| formula | case | method | remark | ΔE$_B$(O 1s, initial state) with respect to the pristine-film O average [eV] | initial-state O 1s core-level shift (CLS) from the same atom's binding energy in the pristine structure [eV] |
|---|---|---|---|---|---|
| non-crystalline InGaZnO$_4$ formed by cooling at 270 kelvin per picosecond | O atom (bonded to 1 In, 1 Ga and 1 Zn; to 1 In, 1 Ga and 2 Zn without the defect; 3.78 Å from the defect) at interstitial H (charge -1; as a hydroxyl; nearest metals Ga at 2.5 Å, Ga at 2.6 Å, Zn at 2.6 Å, Ga at 2.8 Å and Zn at 2.9 Å) | r²SCAN | not checked against measurements; a learned potential made the glass; it may ionize in a larger cell; metals trap two of the electrons, and in HSE06 such forms are almost never as stable as charge +1; without the cell's charged background, about 0.2 eV higher per unit of positive charge; with the core hole its sign may differ | -0.14 | -0.23 |